{"formula": "Mn-Ga compound Mn2Ga3", "sg": "P4/m", "case": "(100) slab, 9.0 Å thick layer", "xc": "r2SCAN meta-GGA", "density of states within about 0.2 eV of the Fermi level [states/eV per atom]": 0.481, "spin polarisation near the Fermi level [%]": -11.45, "largest spin moment on one atom [μB]": 3.916}
{"formula": "Hf-Ta-Ir compound HfTa4Ir5", "sg": "P4/mmm", "case": "(110) slab, 4.1 Å thick layer", "xc": "HSEsol", "density of states within about 0.2 eV of the Fermi level [states/eV per atom]": 0.692}
{"formula": "yttrium ruthenium fluoride Y2RuF2", "sg": "I4/mmm", "case": "(100) slab, 5.2 Å thick layer", "xc": "BEEF-vdW", "density of states within about 0.2 eV of the Fermi level [states/eV per atom]": 0.849}
{"formula": "Mg-Rh-Pd-Zn compound MgRhPdZn", "sg": "F-43m", "case": "(110) slab, 6.4 Å thick layer", "xc": "MVS", "density of states within about 0.2 eV of the Fermi level [states/eV per atom]": 0.327}
{"formula": "Ti-Ir-Cu compound Ti4IrCu", "sg": "P4/mmm", "case": "(110) slab, 8.5 Å thick layer", "xc": "DFT (PBEsol)", "density of states within about 0.2 eV of the Fermi level [states/eV per atom]": 1.112}
{"formula": "barium copper bismuth sulfide Ba2Cu2BiS5", "sg": "C2/m", "case": "(010) slab, 6.0 Å thick layer", "xc": "optB88-vdW", "density of states within about 0.2 eV of the Fermi level [states/eV per atom]": 0.507}
{"formula": "C14 Laves phase Ag2K (10-10)", "case": "5.0 Å thick layer", "xc": "r²SCAN+D3(BJ)-ATM", "remark": "doubtful", "density of states within about 0.2 eV of the Fermi level [states/eV per atom]": 0.310}
{"formula": "lanthanum zinc oxide La4Zn2O", "sg": "I4/mmm", "case": "(001) slab, 7.3 Å thick layer", "xc": "DFT-LDA", "density of states within about 0.2 eV of the Fermi level [states/eV per atom]": 0.885}
{"formula": "Hf5Ru4Co", "sg": "P4/mmm", "case": "(101) surface, 9.4 Å film", "xc": "r²SCAN+rVV10", "density of states within about 0.2 eV of the Fermi level [states/eV per atom]": 0.404}
{"formula": "thorium aluminum carbide Th2Al2C3", "sg": "Pnnm", "case": "(010) slab, 17.3 Å thick layer", "xc": "HSE06 hybrid DFT", "density of states within about 0.2 eV of the Fermi level [states/eV per atom]": 0.129}
{"formula": "Pd-Cu-Ga compound Pd7Cu4Ga", "sg": "P-3m1", "case": "(10-10) slab, 3.7 Å thick layer", "xc": "HISS", "density of states within about 0.2 eV of the Fermi level [states/eV per atom]": 0.305}
{"formula": "Ca-Cu-Cd compound CaCu9Cd2", "case": "(100)-oriented slab, thickness ~8 Å, Hg replacing the outermost Cd atoms", "xc": "N12-SX", "density of states within about 0.2 eV of the Fermi level [states/eV per atom]": 0.261}
{"formula": "barium nickel phosphide BaNi3P2", "sg": "C2/m", "case": "(100) slab, 19.8 Å thick layer", "xc": "DFT (PBEsol)", "density of states within about 0.2 eV of the Fermi level [states/eV per atom]": 0.700}
{"formula": "Co-Pt compound Co2Pt", "case": "(110)-oriented slab, film thickness ~7 Å, {100}-oriented with respect to the parent cubic axes, Fe in place of the outermost Co", "xc": "r2SCAN meta-GGA", "density of states within about 0.2 eV of the Fermi level [states/eV per atom]": 0.809, "spin polarisation near the Fermi level [%]": -61.04, "largest spin moment on one atom [μB]": 3.243}
{"formula": "yttrium tungsten oxide YWO4", "sg": "Cmmm", "xc": "HSE06 hybrid DFT", "density of states within about 0.2 eV of the Fermi level [states/eV per atom]": 0.348}
{"formula": "NbVB", "sg": "I4/mmm", "case": "(001) surface, 6.5 Å film", "xc": "DFT (PBEsol)", "density of states within about 0.2 eV of the Fermi level [states/eV per atom]": 0.706}